Computed values

Task: estimate the HSE06 result for ordered In₀.₂Ga₀.₈As₀.₂Sb₀.₈ (11-20) (R3m, no. 160) (film thickness 8.6 Å).
Answer: theoretical smallest direct gap 1.410 eV

Q: What does HSEsol give for ordered SrZn₂Ge₀.₅Si₁.₅ (P-4m2, no. 115)?
A: The average DOS within approximately ±0.4 eV of the Fermi level is 0.162 states/eV per atom.